{"formula": "tetragonal intermetallic SrAu₂Al₂", "sg": "P4/nmm", "xc": "r²SCAN+SOC", "average DOS within approximately ±0.2 eV of the Fermi level [states/eV per atom]": 0.409}
{"formula": "NbMo2S3Se3", "sg": "P3m1", "case": "+0.5% uniaxial strain along [1-100]", "xc": "r²SCAN+rVV10", "average DOS within approximately ±0.2 eV of the Fermi level [states/eV per atom]": 0.304}
{"formula": "PdPt2NiGe2", "sg": "P3m1", "case": "-1.5% uniaxial strain along [1-100]", "xc": "DFT-PBEsol", "average DOS within approximately ±0.2 eV of the Fermi level [states/eV per atom]": 0.389, "strain energy [meV per atom]": 1.472, "uniaxial normal stress (compression negative) [GPa]": -2.127}
{"formula": "La4Pb2O", "sg": "I4/mmm", "xc": "LAK", "remark": "doubtful: the average over energy may be far from the value at the Fermi level itself, and can even change the other way", "average DOS within approximately ±0.2 eV of the Fermi level [states/eV per atom]": 1.153}